At the HSE06@PBE level, a sulfur-on-tellurium substitution in rock-salt barium monotelluride (Fm-3m) (1 out of 16) shows a calculated widest gap near the Fermi level of 2.267 eV and a calculated gap between filled and empty levels of 2.267 eV.
According to DFT-PBE, the (110) ordered Hf0.5Ti0.5N surface (P4/mmm) (slab thickness = 4.3 Å) has a work function of 2.37 eV.
According to PBE+D3(BJ), a neutral vacant molybdenum site in ordered W0.5Mo0.5S0.5Se1.5 (P3m1) (24-atom supercell at -2% (0001) epitaxial strain) has a calculated gap between filled and empty levels of 0.000 eV.
At the PBE+D3(BJ) level, a neutral vacant selenium site (site 1 of 3) in diarsenic triselenide (C2/m) (Se-rich environment, 30 atoms per supercell) shows a formation energy of 1.57 eV.